HSE06 on r2SCAN+rVV10 geometries gives a rocksalt (RS) AlN supercell with 18.8 substitutional Mg atoms per 100 cation sites and 6.25 compensating vacancies per 100 N sites (stress-free, one quasi-random Al39Mg9N45 cell) (remark: this method missed its lab check) a calculated band gap (counting any defect levels) of 2.78 eV.
harmonic transition-state theory on rev-vdW-DF2 predicts that IrH(PF3)4* → Ir(PF3)4* + H* on Ir(111) precovered with 1.9 PF3/nm² (1.61 nm² cell) (remark: this method missed its lab check on clean surfaces' barriers; any barrier to entering the layer is left out; no saddle, as the path falls straight to the products; may be too fast, as any rise to the separated fragments isn't counted; further bonds break past the saddle) has a log10 γ (reaction probability per gas-phase collision with the surface, no blocking by the layer, 300 °C) of -1.7.
ωB97X-D3(BJ) gives gaseous CoHBr(CO)2(NO) (remark: spin-contaminated) a permanent dipole moment of 3.89 D.
DFT-r2SCAN gives the Ir_Nb defect in B-niobium(V) oxide (space group C2/c) a Bader charge of the Ir atom in charge state -2 of 1.73 e.
harmonic transition-state theory on rev-vdW-DF2 predicts that the reaction Ni(PF3)4* → Ni(PF3)3* + PF3* on Al/Ni-terminated NiAl(110) precovered with 2.4 CH3 per nm² (1.64 nm² cell) (remark: this method missed its lab check on clean surfaces' barriers; may be too fast, as any rise to the separated fragments isn't counted) has a log10 of the rate constant of the forward reaction in s⁻¹ at 200 °C of 0.5, a log10 of the rate constant of the forward reaction in s⁻¹ at 300 °C of 2.8, a log10 of the rate constant of the forward reaction in s⁻¹ at 400 °C of 4.4 and a log10 γ (reaction probability per gas-phase collision with the surface, no blocking by the layer, 300 °C) of -10.3.
DFT-HSE06 gives interstitial H at the interfaces of Si3N4 on both polar surfaces of GaN (4.9 Å into the GaN from interface 2, the N face, (000-1), of GaN against Si3N4, bonded to 1 N at charge +1, bonded to 3 Ga at charge -1) (remark: one site in one model; shallow levels aren't counted) an equilibrium defect charge state across the full band gap of GaN of 1 e.
RPBE//r2SCAN+rVV10 predicts that the etch step *GaF + *NH + HF(g) + HF(g) → *GaF-F + *NH-H + HF(g) (HF splitting its H-F bond over GaF and NH, with a second HF as the proton's relay) on GaN(10-10), with one F on each top Ga and one H on each top N (0.99 nm² cell) (remark: not checked against measurements; a better way to the gas may need less; a higher saddle may lie on the way; a lower path may exist; the saddle covers only a later part of the step) has a ΔE_overall (maximum of later-state minus earlier-state energy, incl. desorption) of 2.42 eV.
r2SCAN+rVV10 predicts that the band of the Si-O stretch of OH bonded to Si (4 modes per cell) at the reacting site before the step O-H* + Hf(NMe2)4 → O-Hf(NMe2)3* + HNMe2 on β-Si3N4(0001) with 6.0 OH and 6.0 NH per nm² (1.5 nm² cell) (remark: such values missed their lab check in r2SCAN+rVV10) has a min. harmonic freq. in the band of 913 cm-1, a ν̃_harm of the band's highest-wavenumber component of 929 cm-1, a harmonic frequency (E ⊥ surface) of 928 cm-1 and a harmonic frequency ω as probed by a surface-parallel IR field of 917 cm-1.
DFT-HSE06 predicts that Hf on Ga's site near the interface of amorphous HfO2 on amorphous InGaZnO4 (3.3 Å into the amorphous InGaZnO4 from interface 1, at a site bonded to 4 O, Fermi level at the VBM of amorphous InGaZnO4, against hcp Hf and α-Ga) (remark: one site in one model; not converged with the cell's size; a hybrid's energy for a metal is a doubtful reference; not checked against measurements) has a formation energy of the +1 charge state of -6.78 eV.
HSE06 ΔSCF on r2SCAN+rVV10 geometries predicts that a C atom (bonded to 3 H and Ga; one of 3 alike) of intact adsorbed GaMe3 on a-Si2N2O carrying 1.7 NH2, 3.4 OH and 3.4 NH groups per square nanometre (coverage 0.85 per nm²) (remark: not checked against measurements; one small patch, and a learned potential made the glass; the surface is metastable, as it has a lower form) has a C 1s core-level shift relative to C bonded to 3 H and Ga in gas-phase GaMe3 of -1.41 eV.
HSE06 + one-dimensional multiphonon theory predicts that the Cr_La defect in hexagonal lanthana (space group P-3m1) (net spin 3 μB at charge 0 and 4 μB at charge -1) (remark: the carrier changes its orbital on the way; one vibration describes it poorly; from an extrapolated curve; depends on where the coupling is taken; such values missed their lab check badly, and real capture can be far faster) has a direct multiphonon electron capture cross-section at 300 K, charge state 0 of 4.4e-16 cm², a direct multiphonon electron capture cross-section at 150 K, charge state 0 of 3.6e-16 cm², a direct multiphonon electron capture cross-section at 450 K, charge state 0 of 5.4e-16 cm², a direct multiphonon electron capture coefficient at 300 K for the defect in charge state 0 of 5e-09 cm³/s and an activation energy of the electron capture cross-section near 300 K, charge state 0 of 0.01 eV.
rev-vdW-DF2 + harmonic transition-state theory predicts that P out-diffusion at the Rh(111) surface (1.8 P atoms/nm², from its most stable site 2.15 to 4.3 Å deep to that on the surface) (remark: not checked against measurements; the saddle leads to a state with a displaced host atom) has a log10 k (k in s⁻¹) at 200 °C of 4.8, a log10 k (k in s⁻¹) at 300 °C of 6.3 and a log10 k (k in s⁻¹) at 400 °C of 7.3.
DD-PBE0 predicts that the F_O defect in amorphous InGaZnO4 with a low mass density of 5.53 g cm⁻³ (at an O site originally bonded to Ga at 1.81 Å, Ga at 1.90 Å, In at 2.14 Å) (remark: a learned potential made the glass; not checked against measurements; one site in one model) has a Fermi level, counted upwards from the conduction band minimum, at which the ion takes two electrons and parts into a neutral O vacancy and a distant ion (charge +1) of -0.15 eV.
DFT-r2SCAN predicts that the In_i defect in MoSi2 (molybdenum disilicide) (space group I4/mmm) (remark: not checked against measurements; may not be converged with the cell's size; a lower, disordered structure isn't counted; it pushes an atom of Si off its site) has a solution energy of In relative to bulk In of 7.26 eV.
DFT-r2SCAN predicts that the Be_Al defect in α-aluminum oxide (space group R-3c) (net spin 2 μB at charge +1 and 1 μB at charge 0) (remark: such values missed their lab check) has an effective harmonic phonon energy of the q = +1 potential energy curve in the +1/0 configuration coordinate diagram of 46 meV, a Franck–Condon shift dFC in charge state 0, from the geometry of charge state +1 of 0.80 eV, a S (q = 0, from the q = +1 geometry) of 11, an effective harmonic phonon energy of the q = 0 potential energy curve in the +1/0 configuration coordinate diagram of 57 meV and an emission linewidth at 0 K for electron capture by the +1 charge state of 0.58 eV.
DFT-r2SCAN predicts that a Zn atom (bonded to 4 O; 3.67 Å from the defect) at an O vacancy holding one H (charge -1; as H on metal; the missing O was bonded to 1 Ga and 3 Zn; nearest metals Ga at 1.7 Å, Zn at 1.9 Å, Zn at 2.1 Å, Zn at 2.3 Å and Ga at 3.5 Å) in amorphous GaZnO_x (Ga/Zn = 1/2) (remark: not checked against measurements; a learned potential made the glass; metals trap two of the electrons, and in HSE06 such forms are almost never as stable as charge +1; without the cell's charged background, about 0.2 eV higher per unit of positive charge; with the core hole its sign may differ) has an initial-state ΔBE(Zn 1s) vs. the Zn mean in the defect-free film of 0.26 eV and an initial-state Zn 1s core-level binding energy shift relative to the same atom in the defect-free structure of -0.04 eV.
DFT-r2SCAN predicts that an O atom (bonded to 3 In at 2.09 to 2.14 Å) in amorphous In-Ga-Zn-O (In:Ga:Zn = 3:2:1) (defect-free, quenched sample 4) (remark: such values missed their lab check; a learned potential made the glass) has a NQCC C_Q for ¹⁷O of 4.79 MHz and an EFG tensor asymmetry of 0.48.
DFT-r2SCAN gives an O atom (bonded to 1 In and 2 Ga at 1.87 to 2.16 Å) in amorphous In-Ga-Zn-O (In:Ga:Zn = 3:1:1) (defect-free, quenched sample 8) (remark: such values missed their lab check; a learned potential made the glass) a NQCC C_Q for ¹⁷O of 5.18 MHz and an EFG tensor asymmetry of 0.79.
HSE06-D3(BJ)//r2SCAN+rVV10 gives the reaction Ga* + 3 F* + 3 HBr(g) → Ga vacancy + GaBr3(g) + 3 HF(g) at a top Ga atom (originally bonded to 5 F) on GaF3(01-12), fivefold site (2.01 nm² cell) (remark: r2SCAN+rVV10 missed its lab check on which materials etch) an overall reaction energy per atom removed of 2.42 eV.
ωB97M-V/SMD//B3LYP-D4 gives Si-C bond scission in Si(OH)2F-CH3 (low-k SiCOH cluster model) by aqueous OH⁻ in the presence of N(CH3)4⁺ (3 further explicit waters, etchant at 1 mol/L, its parts already together, associative path) (remark: this method missed its lab check; B3LYP-D4 and ωB97M-V disagree, so the saddle may be misplaced) a Gibbs energy of activation at 25 °C taken as the largest increase from the reactants or any preceding minimum of 130.0 kJ mol⁻¹ and a log10 of the pseudo-first-order Eyring rate constant per bond in s⁻¹ at 25 °C and 1 mol/L preassociated etchant of -10.0.
harmonic transition-state theory on r2SCAN+rVV10//rev-vdW-DF2 predicts that the reaction TiCp2* + H* → Ti(Cp)* + CpH* on Si-terminated TiSi(210) (axes b < c < a) (remark: the same calculation in rev-vdW-DF2 missed its lab check on barriers; the path may rise further; only an estimate, as no saddle converged) has a log10 of the reverse rate constant in s⁻¹ at 300 °C, per site at unit coverages of 1.8.
DFT-HSE06 predicts that Se_As-V_As in zinc blende gallium arsenide (net spin 1 μB at charge -1 and 0 μB at charge -2, in a metastable form at charge -1) (remark: one charge is never the lowest (negative U); the same atoms are lower as another defect; it has rearranged away from the named sites; such values missed their lab check) has a Franck–Condon shift dFC in charge state -1, from the geometry of charge state -2 of 0.13 eV, a S (q = -1, from the q = -2 geometry) of 9.7, an effective harmonic phonon energy of the q = -1 potential energy curve in the -1/-2 configuration coordinate diagram of 12 meV, a Franck–Condon shift dFC in charge state -2, from the geometry of charge state -1 of 0.20 eV, a S (q = -2, from the q = -1 geometry) of 13 and an effective harmonic phonon energy of the q = -2 potential energy curve in the -1/-2 configuration coordinate diagram of 15 meV.
DFT-r2SCAN predicts that Hf (hafnium) (space group P6_3/mmc) (in shear on (0001) along [2-1-10], other stresses relaxed) has a shear force per unit deformed area at 1.4% shear strain of 0.87 GPa, a shear force per unit deformed area at 3.5% shear strain of 2.16 GPa, a shear force per unit deformed area at 7% shear strain of 4.13 GPa, a shear force per unit deformed area at 10.5% shear strain of 5.61 GPa, a shear force per unit deformed area at 14% shear strain of 6.48 GPa and a shear force per unit deformed area at 17.5% shear strain of 6.85 GPa.
DFT-PBEsol gives Mg and Zr co-doped wurtzite AlN (8.33% and 8.33% of cation sites, respectively) ((0001) film at -3% biaxial strain, one quasi-random Al40Mg4Zr4N48 cell, uniform polarization reversal through the layered hexagonal structure) (remark: the same calculation in r2SCAN+rVV10 missed its lab check; real films switch at far lower fields) an ideal coercive field from the steepest point of the switching energy profile, forward of 40.8 MV/cm and an intrinsic coercive field for backward switching, from the steepest slope of the energy path of 40.3 MV/cm.
RPBE//r2SCAN+rVV10 gives the reaction Mg-O-H* + ZnEt2 → Mg-O-ZnEt* + C2H6 (next cycle's ligand exchange; following O-H* + MgCp2 → O-Mg(C5H5)* + CpH and then O-Mg(C5H5)* + H2O → O-Mg(OH)* + CpH; the grafted Mg is bonded to two O and one OH of the surface) on OH-terminated α-cristobalite SiO2(101) with 4.9 OH nm⁻² as single silanols (1.63 nm² cell) (remark: not checked against measurements; includes a rearrangement of the surface; other bonds change too; the starting surface has a lower form) an E(pre-reaction complex) − E(surface) − E(gas-phase reactant) of 0.03 eV.
r2SCAN+rVV10 gives a C atom (bonded to H and 2 C, and to Ti of the surface; one of 4 alike) of intact adsorbed HfCp(NMe2)3 on clean (001)-oriented C54 TiSi2 surface (coverage 0.64 per nm²) (remark: the thin slab distorts; the surface is metastable, as it has a lower form; partly dissociated, with a bond stretched by over 18%; at best metastable, as a reacted form is lower) an interatomic distance between bonded C and H atoms of 1.08 Å, a minimum bond distance r_min(C–C) of 1.40 Å, a longest C–C bond of 1.42 Å, a r(C_ads–Ti_surf) of 2.45 Å and a vertical offset Δz from the highest non-H atom of the pre-adsorption surface of 2.6 Å.
ωB97X-D3(BJ) gives the gas-phase ligand exchange CoCl2 + SiH2I2 → CoClI + SiH2ClI a length of the newly formed Co–I bond in the first product of 2.40 Å, a Mayer bond order (MBO) of the newly formed Co–I bond in the first product of 1.27, a Hirshfeld partial charge on the Co atom of the first product of 0.38 e, a Si-Cl distance (new bond, second product) of 2.04 Å, a Si–Cl Mayer bond order in the second product (new bond) of 1.18 and a Si Hirshfeld charge (product 2) of 0.30 e.
RPBE on rescaled r2SCAN geometries gives a free-standing [111] NW (diameter 2.15 nm) of Al3Sc (scandium trialuminide) (space group Pm-3m) (151 atoms per repeat, as Al113Sc38) (remark: not checked against measurements) an energy per atom relative to the bulk crystal at 0 K (excess atoms referenced to Sc metal) of 0.278 eV atom⁻¹ and an excess energy normalised by nominal surface area (T = 0 K, extra atoms referred to scandium metal) of 1.37 J/m^2.
DFT-HSE06 gives As on Si's site next to Si on C's site in 4H-SiC (space group P63mc) (4H polytype, charge 0, spin 1/2, on the hexagonal site of C and the quasi-cubic site of Si, about Cs symmetry, nucleus: As with 3 C at 1.97 to 1.98 Å and 1 Si at 2.21 Å, part of the defect and with the most spin) (remark: this charge is never the stable one; the isotropic part lacks core polarization; in a test radical the isotropic part was over 25% off the all-electron value) a Fermi contact hyperfine constant of ⁷⁵As of 1404 MHz and a b(⁷⁵As) (anisotropic hf term, A∥ = a + 2b) of 43.2 MHz.
DFT-PBEsol gives the band of the antisymmetric deformation of CH3 bonded to Mo and Si (the higher in wavenumber of 2 such; 2 modes per cell) at the reacting site after the step SiHMe3 → SiMe3* + H* on clean (110) surface of molybdenum (1.1 nm² cell) (remark: such values missed their lab check in r2SCAN+rVV10; the product may have lower forms) an intensity-weighted harmonic frequency ΣI_iω_i/ΣI_i of 1404 cm-1.
DFT-r2SCAN gives a Zn atom (neighbours O at 1.86, 1.90, 1.99 and 2.21 Å; nearest metal Zn at 2.68 Å; 2.4 Å from the defect) at interstitial H (charge +1; as a hydroxyl; nearest metals Zn at 2.4 Å, Zn at 2.4 Å, Zn at 2.4 Å, Zn at 2.7 Å and Ga at 2.7 Å) in amorphous GaZnO_x (Ga/Zn = 1/1) (remark: not checked against measurements; a learned potential made the glass; without the cell's charged background, about 0.2 eV higher per unit of positive charge; with the core hole its sign may differ) an initial-state ΔBE(Zn 1s) vs. the Zn mean in the defect-free film of 0.26 eV and an initial-state Zn 1s core-level binding energy shift relative to the same atom in the defect-free structure of 0.58 eV.
harmonic transition-state theory on rev-vdW-DF2 predicts that the surface reaction CH3CH2CH2CH_ads → CH3CH2CH2C_ads + H_ads on CoSi2(110), Co/Si termination (remark: this method missed its lab check on barriers) has a log10 of the rate constant of the forward reaction in s⁻¹ at 200 °C of 0.3, a log10 of the rate constant of the forward reaction in s⁻¹ at 300 °C of 2.6, a log10 of the rate constant of the forward reaction in s⁻¹ at 400 °C of 4.2 and a log10 of the reverse rate constant in s⁻¹ at 300 °C, per site at unit coverages of 5.1.